First-principles data

1. Ba2Rh6SnAs (R-3, no. 148): r²SCAN colour CIELAB (L*) 79, colour CIELAB (a*) 2, colour CIELAB (b*) 0.00, colour CIELAB (C*) 2
2. Ba2GeSbSe5 (Cmc21, no. 36): r²SCAN+rVV10 states at the Fermi level per eV per atom of its element (Ba 5d) 0.022, states at the Fermi level per eV per atom of its element (Ge 4s) 0.098, states at the Fermi level per eV per atom of its element (Ge 4p) 0.058, states at the Fermi level per eV per atom of its element (Sb 5s) 0.005, states at the Fermi level per eV per atom of its element (Sb 5p) 0.15, states at the Fermi level per eV per atom of its element (Se 4p) 0.051
3. CuIn2Te4 (C2/m, no. 12): r²SCAN+rVV10 resistivity times mean free path along worst axis 277 ×10⁻¹⁶ Ω m²
4. Zr2RhSi (Pmc21, no. 26): r²SCAN nearest neighbours (Rh–Si) 2.57 Å, nearest neighbours (Zr–Rh) 2.73 Å, nearest neighbours (Zr–Si) 2.76 Å
5. FeInNpO6 (P42nm, no. 102): r²SCAN+U mean Bader charge (Fe) 1.98 e, mean Bader charge (In) 2.03 e, mean Bader charge (Np) 2.87 e, mean Bader charge (O) -1.15 e
6. Pd8Zn2In (C2/m): r²SCAN nearest neighbours (Pd–Zn) 2.59 Å, nearest neighbours (Pd–In) 2.69 Å
7. Ag2HgSnS4 (Pmn21), 119Sn Mössbauer spectrum: r²SCAN+rVV10 isomer shift against CaSnO3 or SnO2 (Sn) 1.42 mm/s, quadrupole splitting (Sn) -0.11 mm/s, field gradient Vzz (Sn) 1.24 ×10²¹ V/m², field gradient's asymmetry (Sn) 0.43
8. LiTlTcF6 (P-31c, no. 163): r²SCAN mean Bader basin volume (Li) 3.0 Å³, mean Bader basin volume (Tl) 31.9 Å³, mean Bader basin volume (Tc) 10.5 Å³, mean Bader basin volume (F) 15.7 Å³
9. K2Mg2Ge2O7 (P-31m): r²SCAN + spin-orbit coupling valence spin splitting 0.00 meV, valence spin splitting coefficient α 0.00 eV Å, conduction spin splitting 0.00 meV, conduction spin splitting coefficient α 0.00 eV Å
10. Na2Li6PtO6 (R-3, no. 148): r²SCAN electron density of states mass 6.7 m_e, effective density of conduction states at 300 K 4.4e+20 per cm³, distance to the next conduction band 0.22 eV, hole mass 3.5 m_e, hole density of states mass 8.4 m_e, effective density of valence states at 300 K 6.1e+20 per cm³
11. Ba5Al5Si (P-6m2): r²SCAN mean Bader charge (Ba) 1.07 e, mean Bader charge (Al) -0.65 e, mean Bader charge (Si) -2.13 e
12. NiAs-type CrSb: r²SCAN mean Bader charge (Cr) 0.70 e, mean Bader charge (Sb) -0.70 e
13. Ti3TaRh2 (P4/mmm, no. 123): r²SCAN interband ε2 (3 eV) 19, interband ε2 (5 eV) 10
14. Pt5InP (P4/mmm, no. 123): r²SCAN reflectance (450 nm) 59 %, reflectance (550 nm) 59 %, reflectance (633 nm) 58 %, reflectance (650 nm) 59 %
15. In12Bi3Sb (P4/mmm, no. 123): r²SCAN+rVV10 volume 27 Å³/atom
16. Y3Pd2 (R-3, no. 148): r²SCAN energy of formation -0.7 eV/atom
17. Ca5AuZn2 (I4/mcm, no. 140): r²SCAN unscreened plasma energy of free electrons 2.73 eV, least unscreened plasma energy over polarisations 2.36 eV, lowest plasmon 10.35 eV, plasmonic quality −ε1/ε2 at 633 nm 1.1, sunlight absorbed by an opaque piece 29 %, daylight through a 10 nm film 43 %
18. Sc2Hf (C2/m, no. 12): r²SCAN site moments (Hf) -0.04 μB
19. Ba2ZrIrO6 (Fm-3m, no. 225): r²SCAN energy of formation -2.7 eV/atom
20. La2Ag4InSn3 (P-4m2, no. 115): r²SCAN absorption of a small sphere in water (400 to 700 nm) 17 μm²/μm³, absorption of a small sphere in water (700 to 1350 nm) 6.3 μm²/μm³
21. La4ZrN4 (R-3m, no. 166): r²SCAN+rVV10 colour CIELAB (L*) 51, colour CIELAB (a*) 24, colour CIELAB (b*) -8, colour CIELAB (C*) 25
22. Ta2MoTe6 (C2/m, no. 12): r²SCAN+rVV10 states at the Fermi level per eV per atom of its element (Ta 5d) 0.36, states at the Fermi level per eV per atom of its element (Mo 4d) 0.47, states at the Fermi level per eV per atom of its element (Te 5s) 0.006, states at the Fermi level per eV per atom of its element (Te 5p) 0.19
23. Au6Sn2Sb (C2/m): r²SCAN interband ε2 (0.5 eV) 116, interband ε2 (0.75 eV) 83, interband ε2 (1 eV) 56, interband ε2 (1.25 eV) 41, interband ε2 (1.5 eV) 32, interband ε2 (2 eV) 23
24. Na4US5 (I4/m, no. 87): r²SCAN shifted to the HSE06 gap + spin-orbit coupling refractive index at long wavelengths 2.37, electronic permittivity 5.62, refractive index at 589 nm 2.98, birefringence at long wavelengths 0.019, birefringence at 589 nm 0.947, onset of direct absorption at 1 per μm 1.99 eV
25. YScMg (P4/nmm, no. 129): r²SCAN energy of formation 0.0 eV/atom
26. Zr2Ag3Au2 (Cmmm, no. 65): r²SCAN states at the Fermi level 0.62 per eV per atom
27. Rb2Pb3O6 (C2/m, no. 12): r²SCAN shifted to the HSE06 gap calculated onset above band gap 0.28 eV, onset of direct absorption at 10 per μm 2.26 eV, direct absorption at 589 nm 0.00 per μm, efficiency of an ideal solar cell 0.5 μm thick by direct absorption 11.7 %
28. Ba5Au2Zn (I4/mcm, no. 140): r²SCAN hydrostatic bulk modulus 19.9 GPa
29. RbBaCrS4 (P21/m, no. 11): r²SCAN+rVV10 electrons per atom (filled shells, Rb 4p) 6.0, band centre from the Fermi level (filled shells, Rb 4p) -10.70 eV, electrons per atom (filled shells, Ba 5p) 6.0, band centre from the Fermi level (filled shells, Ba 5p) -12.64 eV, electrons per atom (filled shells, Cr 3d) 4.9, band centre from the Fermi level (filled shells, Cr 3d) -3.26 eV
30. Mo2CrPd8 (C2/m, no. 12): r²SCAN elastic constant (C11) 302 GPa, elastic constant (C12) 162 GPa, elastic constant (C13) 112 GPa, elastic constant (C22) 256 GPa, elastic constant (C23) 162 GPa, elastic constant (C33) 302 GPa
31. Ca2Ni2Sn (C2/c): r²SCAN states at the Fermi level 0.73 per eV per atom
32. Sr3In3Sn (C2/m, no. 12): r²SCAN electrons per atom (filled shells, In 5s) 1.4, band centre from the Fermi level (filled shells, In 5s) -5.33 eV, electrons per atom (filled shells, In 5p) 2.7, band centre from the Fermi level (filled shells, In 5p) -1.76 eV, electrons per atom (filled shells, Sn 5s) 1.4, band centre from the Fermi level (filled shells, Sn 5s) -7.68 eV